Relaxed structures from a DFT study of B on Si's site next to S on C's site in SiC (P63mc)

They can include metastable forms and reference structures, such as a clean host or a free molecule. Learned potentials proposed many of the starting structures, and made any amorphous part.

A periodic cell (BC199SSi199, charge +1), relaxed in r2SCAN:
400
Lattice="15.3893 0 0 -7.6947 13.3275 0 0 0 20.1545" pbc="T T T"
Si 9.233 0 -0.001
Si 12.31 0.001 -0.001
Si -1.54 2.666 -0.001
Si 7.695 2.665 0
Si 10.772 2.666 0
Si -3.078 5.332 -0.001
Si -0.001 5.332 0
Si 3.078 5.331 0
Si 6.156 5.331 0
Si 9.234 5.331 0
Si 1.538 7.997 0
Si 4.616 7.996 0
Si 3.077 10.662 0
C -0.002 0.001 1.886
C 3.077 0.002 1.885
C 6.157 0.001 1.886
C 9.232 0 1.89
C 12.31 0.001 1.889
C -1.54 2.666 1.889
C 1.537 2.667 1.887
C 4.618 2.666 1.888
C 7.694 2.665 1.891
C 10.772 2.666 1.89
C -3.079 5.332 1.89
C -0.001 5.332 1.89
C 3.077 5.331 1.89
C 6.156 5.331 1.89
C 9.233 5.332 1.891
C -4.617 7.995 1.886
C -1.54 7.995 1.887
C 1.538 7.997 1.891
C 4.616 7.997 1.89
C 7.695 7.995 1.888
C -3.077 10.662 1.885
C 0.001 10.663 1.887
C 3.076 10.663 1.89
C 6.153 10.663 1.887
C 9.232 10.662 1.885
Si -0.002 1.779 2.515
Si 3.077 1.782 2.508
Si 6.156 1.776 2.519
Si 9.233 1.777 2.52
Si 12.31 1.778 2.519
Si -1.54 4.444 2.519
Si 1.538 4.445 2.517
Si 4.617 4.444 2.517
Si 7.695 4.442 2.52
Si 10.772 4.443 2.52
Si -3.078 7.109 2.519
Si -0.001 7.109 2.52
Si 3.077 7.109 2.519
Si 6.155 7.108 2.517
Si 9.235 7.108 2.519
Si -4.617 9.771 2.507
Si -1.535 9.771 2.509
Si 1.538 9.774 2.52
Si 4.614 9.774 2.517
Si 7.69 9.772 2.508
Si -6.159 12.441 2.506
Si -3.076 12.441 2.507
Si -0.001 12.439 2.519
Si 3.076 12.439 2.519
Si 6.153 12.44 2.515
C -0.001 1.778 4.415
C 3.076 1.787 4.406
C 6.155 1.774 4.42
C 9.233 1.777 4.417
C 12.31 1.778 4.416
C -1.54 4.444 4.416
C 1.537 4.445 4.415
C 4.616 4.444 4.415
C 7.695 4.442 4.418
C 10.772 4.443 4.417
C -3.078 7.11 4.419
C -0.002 7.11 4.418
C 3.077 7.109 4.416
C 6.155 7.108 4.415
C 9.236 7.111 4.42
C -4.618 9.773 4.406
C -1.531 9.769 4.404
C 1.537 9.775 4.418
C 4.613 9.774 4.415
C 7.685 9.77 4.406
C -6.159 12.441 4.406
C -3.078 12.44 4.406
C -0.002 12.438 4.419
C 3.076 12.439 4.416
C 6.154 12.44 4.415
Si 3.077 0.016 4.997
Si 9.232 0 5.039
Si 12.308 0.002 5.036
Si 15.385 0.003 5.03
Si 1.535 2.672 5.032
Si 4.618 2.669 5.034
Si 7.695 2.665 5.04
Si 10.771 2.666 5.038
Si 13.847 2.668 5.036
Si -3.079 5.332 5.039
Si -0.002 5.334 5.038
Si 3.077 5.333 5.036
Si 6.156 5.331 5.036
Si 9.235 5.331 5.04
Si -4.613 7.998 5.043
Si -1.54 7.997 5.042
Si 1.538 7.997 5.039
Si 4.615 7.996 5.036
Si 7.692 7.993 5.034
Si -3.064 10.654 4.998
Si -0.001 10.663 5.042
Si 3.074 10.663 5.038
Si 6.149 10.662 5.032
Si 9.22 10.655 4.997
Si -1.538 13.323 5.043
C 3.075 0.018 6.902
C 9.23 -0.001 6.929
C 12.309 0.001 6.928
C 15.387 0.001 6.93
C -1.541 2.668 6.928
C 1.537 2.669 6.926
C 4.615 2.667 6.927
C 7.693 2.663 6.931
C 10.771 2.666 6.928
C -3.078 5.334 6.929
C -0.002 5.335 6.928
C 3.077 5.332 6.927
C 6.155 5.332 6.927
C 9.235 5.334 6.931
C -4.609 8.007 6.946
C -1.542 8.004 6.936
C 1.539 7.996 6.928
C 4.615 7.997 6.927
C 7.692 7.998 6.927
C -3.067 10.656 6.888
C -0.008 10.661 6.936
C 3.073 10.662 6.928
C 6.152 10.661 6.926
C 9.217 10.656 6.902
C -1.544 13.315 6.946
Si -4.613 11.548 7.307
Si 1.53 0.899 7.545
Si 7.681 11.553 7.545
Si 4.624 0.897 7.551
Si 7.693 0.884 7.563
Si 10.768 0.89 7.558
Si 13.842 0.893 7.557
Si -0.005 3.561 7.556
Si 3.077 3.559 7.556
Si 6.158 3.556 7.556
Si 9.234 3.554 7.56
Si 12.308 3.557 7.558
Si -1.541 6.225 7.561
Si 1.538 6.221 7.559
Si 4.616 6.22 7.558
Si 7.694 6.217 7.556
Si 10.776 6.223 7.563
Si -3.067 8.903 7.593
Si 0.003 8.883 7.565
Si 3.076 8.885 7.559
Si 6.151 8.883 7.556
Si 9.23 8.875 7.551
Si -1.549 11.532 7.593
Si 1.533 11.55 7.561
Si 4.608 11.552 7.556
C 1.523 0.909 9.45
C 4.628 0.912 9.455
C 7.68 0.87 9.457
C 10.767 0.89 9.454
C 13.846 0.891 9.454
C -0.01 3.565 9.453
C 3.078 3.558 9.455
C 6.162 3.559 9.453
C 9.233 3.555 9.455
C 12.308 3.558 9.454
C -1.543 6.23 9.455
C 1.539 6.22 9.455
C 4.617 6.219 9.455
C 7.693 6.212 9.453
C 10.781 6.242 9.457
C 0.01 8.879 9.459
C 3.078 8.885 9.455
C 6.152 8.883 9.455
C 9.219 8.864 9.455
C -3.043 8.986 9.51
S -4.508 11.488 9.493
C -1.609 11.47 9.51
C 1.528 11.549 9.455
C 4.602 11.553 9.453
C 7.669 11.554 9.45
Si 12.303 0.003 10.08
Si 15.374 0.009 10.088
Si 1.525 2.702 10.082
Si 4.63 2.696 10.083
Si 7.693 2.657 10.08
Si 10.77 2.667 10.079
Si 13.844 2.672 10.08
Si -3.077 5.337 10.08
Si -0.005 5.343 10.08
Si 3.077 5.338 10.081
Si 6.155 5.331 10.08
Si 9.24 5.336 10.08
Si -4.582 8.026 10.091
Si -1.533 8.007 10.085
Si 1.542 7.995 10.081
Si 4.611 7.994 10.081
Si 7.675 7.969 10.083
Si -0.006 10.652 10.085
Si 3.065 10.66 10.08
Si 6.117 10.656 10.082
Si -1.547 13.283 10.091
Si 1.534 13.324 10.08
Si 3.078 0.229 10.161
B -2.815 10.51 10.195
Si 9.035 10.548 10.161
C -3.044 10.643 11.864
C 3.078 0.013 11.989
C 6.159 0 11.969
C 9.234 -0.001 11.967
C 12.31 0 11.967
C 15.386 0.002 11.968
C -1.54 2.667 11.967
C 1.539 2.669 11.97
C 4.618 2.67 11.97
C 7.695 2.664 11.967
C 10.772 2.666 11.967
C -3.077 5.331 11.967
C 0.001 5.331 11.968
C 3.079 5.331 11.969
C 6.157 5.331 11.967
C 9.235 5.332 11.967
C -4.615 7.993 11.969
C -1.531 7.991 11.972
C 1.542 7.995 11.97
C 4.617 7.995 11.969
C 7.692 7.993 11.97
C 0.009 10.658 11.972
C 3.078 10.661 11.968
C 6.152 10.661 11.97
C 9.222 10.655 11.989
Si -0.004 1.784 12.603
Si 3.081 1.801 12.625
Si 6.159 1.776 12.6
Si 9.234 1.776 12.599
Si 12.309 1.778 12.6
Si -1.539 4.445 12.6
Si 1.538 4.449 12.603
Si 4.619 4.448 12.604
Si 7.696 4.442 12.598
Si 10.774 4.442 12.599
Si -3.071 7.106 12.6
Si 0.004 7.107 12.603
Si 3.078 7.108 12.602
Si 6.152 7.104 12.604
Si 9.236 7.106 12.6
Si -4.581 9.769 12.569
Si -1.532 9.769 12.592
Si 1.542 9.771 12.603
Si 4.61 9.771 12.603
Si 7.675 9.759 12.625
Si -6.168 12.446 12.606
Si -3.056 12.41 12.569
Si 0.005 12.434 12.6
Si 3.076 12.438 12.6
Si 6.148 12.439 12.603
C 0 1.778 14.494
C 3.079 1.78 14.504
C 6.155 1.776 14.493
C 9.234 1.777 14.493
C 12.312 1.777 14.494
C -1.538 4.443 14.494
C 1.54 4.443 14.496
C 4.618 4.443 14.496
C 7.695 4.442 14.493
C 10.773 4.443 14.493
C -3.076 7.107 14.492
C 0.003 7.107 14.496
C 3.079 7.107 14.496
C 6.156 7.107 14.496
C 9.234 7.109 14.493
C -4.608 9.778 14.472
C -1.538 9.773 14.488
C 1.541 9.772 14.496
C 4.617 9.773 14.496
C 7.692 9.771 14.504
C -6.156 12.439 14.49
C -3.078 12.429 14.472
C 0.002 12.438 14.492
C 3.078 12.438 14.494
C 6.155 12.438 14.494
Si -0.002 0.001 15.119
Si 9.234 0 15.117
Si 12.31 0.001 15.119
Si -1.54 2.667 15.119
Si 1.537 2.669 15.123
Si 4.621 2.668 15.123
Si 7.696 2.665 15.117
Si 10.772 2.666 15.118
Si -3.078 5.331 15.117
Si 0 5.332 15.12
Si 3.079 5.332 15.121
Si 6.157 5.33 15.12
Si 9.235 5.33 15.117
Si -4.613 7.999 15.109
Si -1.537 7.996 15.115
Si 1.54 7.996 15.12
Si 4.616 7.996 15.121
Si 7.695 7.991 15.123
Si -6.15 10.66 15.111
Si -3.074 10.66 15.112
Si 0.001 10.661 15.115
Si 3.077 10.662 15.12
Si 6.152 10.662 15.123
Si -4.612 13.323 15.111
Si -1.539 13.324 15.109
C 0 0 17.004
C 9.234 0 17.005
C 12.311 0 17.006
C -1.539 2.666 17.006
C 1.539 2.666 17.008
C 4.618 2.666 17.008
C 7.695 2.665 17.005
C 10.772 2.666 17.006
C -3.078 5.331 17.005
C 0 5.331 17.007
C 3.078 5.331 17.008
C 6.156 5.331 17.007
C 9.234 5.331 17.005
C -4.616 7.999 16.999
C -1.538 7.997 17.004
C 1.54 7.996 17.008
C 4.617 7.996 17.008
C 7.695 7.995 17.008
C -6.153 10.661 16.999
C -3.077 10.662 17.001
C 0 10.661 17.004
C 3.078 10.662 17.007
C 6.155 10.662 17.008
C -4.615 13.326 16.999
C -1.54 13.326 16.999
Si 1.54 0.888 17.633
Si 4.618 0.888 17.633
Si 7.694 0.888 17.633
Si 10.772 0.889 17.636
Si 13.85 0.889 17.636
Si -0.001 3.555 17.638
Si 3.078 3.555 17.638
Si 6.157 3.554 17.638
Si 9.234 3.554 17.636
Si 12.311 3.555 17.636
Si -1.539 6.22 17.636
Si 1.539 6.22 17.638
Si 4.617 6.219 17.638
Si 7.695 6.218 17.638
Si 10.773 6.22 17.633
Si -3.077 8.885 17.632
Si 0 8.885 17.636
Si 3.078 8.885 17.638
Si 6.155 8.884 17.638
Si 9.235 8.884 17.633
Si -4.615 11.549 17.632
Si -1.538 11.55 17.632
Si 7.696 11.55 17.633
Si 1.539 11.55 17.636
Si 4.616 11.551 17.638
C 1.539 0.889 19.528
C 4.617 0.888 19.529
C 7.694 0.889 19.529
C 10.772 0.889 19.532
C 13.85 0.889 19.531
C -0.001 3.555 19.532
C 3.078 3.554 19.532
C 6.156 3.554 19.532
C 9.233 3.554 19.532
C 12.311 3.554 19.532
C -1.539 6.219 19.531
C 1.539 6.22 19.533
C 4.617 6.219 19.533
C 7.695 6.219 19.532
C 10.772 6.22 19.529
C -3.078 8.885 19.528
C 0 8.885 19.531
C 3.078 8.885 19.533
C 6.156 8.885 19.532
C 9.234 8.885 19.529
C -4.617 11.551 19.527
C -1.539 11.551 19.528
C 1.539 11.551 19.531
C 4.616 11.551 19.532
C 7.695 11.55 19.528
Si -0.001 0.001 20.149
Si 3.078 0 20.148
Si -6.156 10.662 20.148
Si -3.077 10.662 20.148
Si 6.157 0 20.15
Si 1.538 2.666 20.151
Si 4.618 2.666 20.152
Si -4.616 7.996 20.15
Si -1.539 7.996 20.151
Si 7.695 7.995 20.152
Si 0.001 10.663 20.151
Si 6.154 10.662 20.151
